Computed values

YAl3N4 (space group Cm), erbium substituting for yttrium, atomically ordered alloy by HSE06 hybrid DFT => d_NN(Er–N) at q = +1 2.12 Å, Δr(Er) from the lattice site, q = +1 0.11 Å, d_NN(Er–N) at q = 0 2.12 Å, Δr(Er) from the lattice site, q = 0 0.01 Å